With HSE06, we obtain for trigonal In3Ni2 (P-3m1) (+1.5% strain applied along the [11-20] axis) a D(E) averaged from about 0.2 eV below to about 0.2 eV above EF of 0.263 states/eV per atom.